DFT-r2SCAN predicts that a film, in (11-20) orientation, of Mg₃Pd (≈12 Å thick, Mg → Au substitution at the outermost Mg sites) has a work function of 4.5 eV. DFT-HSE06 gives the (100) facet of Fe₄Pt₄Ni [I4/mmm, no. 139] (16.1 Å slab) a work function of 4.5 eV. DFT (LDA) predicts that the (311) surface of L12 NbRu3 [Pm-3m] (4.6 Å film) has a work function of 4.4 eV. DFT-PBEsol predicts that the (010) surface of orthorhombic Cu2GeSe3 [Imm2] (5.8 Å film) has a work function of 4.9 eV. DFT-r2SCAN predicts that the (11-20) facet of Ru₂RhCoAl₄ [R3m, no. 160] (4.2 Å slab) has a work function of 4.7 eV. r2SCAN+D3(BJ) predicts that the (11-20) facet of Y₂SnC [R-3m, no. 166] (7.2 Å slab) has a work function of 2.2 eV. r2SCAN+rVV10 predicts that the (110) surface of CaPb [P4/mmm] (12.6 Å film) has a work function of 3.3 eV. DFT (LDA) gives a film, in (100) orientation, of CaScSe₂ (~8 Å thick ({110} of the parent cubic lattice), outermost Ca replaced by Ba) a work function of 2.7 eV.